Computed values

- MgIn4Sn4 (I4/mmm, no. 139): r2SCAN meta-GGA PDOS(EF) of indium 5s orbitals per eV per atom of In 0.14, PDOS(EF) of indium 5p orbitals per eV per atom of In 0.26, PDOS(EF) of tin 5s orbitals per eV per atom of Sn 0.085, PDOS(EF) of tin 5p orbitals per eV per atom of Sn 0.45